{"formula": "Co7Ag", "sg": "P-6m2", "xc": "PBEsol", "net moment [μB/atom]": 1.41}
{"formula": "FeNi₂S₄", "sg": "C2/m", "case": "in the FeV₂S₄ lattice", "xc": "LDA", "net moment [μB/atom]": 0.07}
{"formula": "MnCo₃Ga₂", "sg": "P3̄m1", "case": "at p = 6 GPa", "xc": "OFR2", "net moment [μB/atom]": 0.77}
{"formula": "TiNiCo₂", "sg": "P4/mmm", "xc": "r2SCAN", "remark": "doubtful", "net moment [μB/atom]": 0.45}
{"formula": "BaFe2Ga5", "sg": "Immm", "xc": "PBEsol", "net moment [μB/atom]": 0.25}
{"formula": "Co₃Ni₄", "sg": "R3", "case": "under +1.5% shear between [11̄00] and [0001]", "xc": "WC", "net moment [μB/atom]": 1.06}
{"formula": "TiVPb₂S₈", "sg": "P3̄m1", "xc": "PBEsol+SOC", "net moment [μB/atom]": 0.09}
{"formula": "CoNi₃Pd₂", "sg": "P3m1", "xc": "PBEsol", "net moment [μB/atom]": 0.69}
{"formula": "IrCo₆Pt", "sg": "P6̄m2", "xc": "PBEsol+SOC", "net moment [μB/atom]": 1.30}
{"formula": "CoRhAl", "sg": "F4̄3m", "xc": "LDA", "net moment [μB/atom]": 0.66}
{"formula": "Mn₄FePt₃", "sg": "Pmmm", "xc": "PBEsol", "net moment [μB/atom]": 2.08}
{"formula": "H4CuO2Cl2", "sg": "Pmna", "xc": "r2SCAN+rVV10", "net moment [μB/atom]": 0.11}
{"formula": "WCo4Al5", "sg": "P4/mmm", "xc": "r2SCAN", "net moment [μB/atom]": 0.10}
{"formula": "paramontroseite VO2", "sg": "Pnma", "case": "-2.4% biaxial strain in the (010) plane", "xc": "optB88-vdW", "net moment [μB/atom]": 0.33}
{"formula": "Sc2MnIr2NiAl2", "sg": "P-4m2", "xc": "BLYP", "net moment [μB/atom]": 0.20}
{"formula": "TiCo", "sg": "Pm-3m", "xc": "LDA", "net moment [μB/atom]": 0.33}